DFT results

Calculations on the (110) surface of LaSc2Al3 (space group P4/mmm) (4.9 Å film) with DFT-LDA yield a work function of 3.29 eV.
Calculations on a (110)-oriented surface of tetragonal Sc<sub>5</sub>IrNi<sub>4</sub> (space group P4/mmm) (6.6-Å-thick slab) with DFT (PBEsol) yield a work function of 3.77 eV.
With hybrid DFT (HSE06), we obtain for rhombohedral Mo<sub>3</sub>PdSe<sub>8</sub> (space group R-3) a heat of formation of -0.33 eV atom⁻¹.
With HISS, we obtain for orthorhombic Pt<sub>3</sub>PdCo<sub>2</sub>Si<sub>6</sub> (space group Pmm2) a computed band-gap energy of 0.00 eV.
Calculations on a neutral Ga vacancy in BaAu2GaSi (space group P4/nmm) (30-atom cell, from the pure elements) with PET-MAD-S 1.6 (machine-learned potential) yield a formation energy E<sub>f</sub> of 0.95 eV.
With PET-OMAD-S (machine-learned potential), we obtain for Ta8Ag (space group I4/mmm) an elastic stiffness c44 of 62.53 GPa, a ν<sub>VRH</sub> of 0.394, an aggregate compressional wave velocity V<sub>P</sub> of 3.810 km s⁻¹, a transverse wave speed c<sub>T</sub> in a polycrystalline solid of 1.592 km s⁻¹ and a Debye characteristic temperature from elastic data of 206.2 K.
Calculations on a (001)-oriented surface of orthorhombic Sc<sub>2</sub>InN (space group Cmcm) (4.5-Å-thick slab) with DFT (PBEsol) yield a surface formation energy of 1.18 J/m^2.
Calculations on orthorhombic Mn<sub>7</sub>As<sub>2</sub>P<sub>2</sub> (space group Amm2) with DFT (r2SCAN) yield a net magnetic moment μ of 1.82 μB per atom.
Calculations on a neutral W interstitial in ZrWN2 (space group P-6m2) (32-atom cell) with DFT (PBEsol) yield a density of electronic states g(E) within roughly 0.4 eV on either side of the Fermi level of 0.411 states/eV per atom.
With vdW-DF-cx, we obtain for rhombohedral Rh<sub>3</sub>In<sub>4</sub> (space group R-3m) a density of electronic states g(E) within roughly 0.2 eV on either side of the Fermi level of 0.509 states/eV per atom.
Calculations on the (001) surface of NbWB (space group Cmcm) (6.3 Å film) with r2SCAN+SOC yield a work function of 3.76 eV.
Calculations on a (11-20)-oriented surface of trigonal BaSrZn<sub>2</sub>SiSn (space group P3m1) (4.4-Å-thick slab) with vdW-DF2 (remark: doubtful: it includes the strain energy of another functional's geometry) yield a surface formation energy of 0.70 J/m^2.